Calculated properties

Cs2NbCl6 (I4/mmm) by r²SCAN+rVV10 -> mean electron effective mass 7.50 m_e
CsKO3Si (P-1) by r2SCAN -> distance to the next valence band 0.12 eV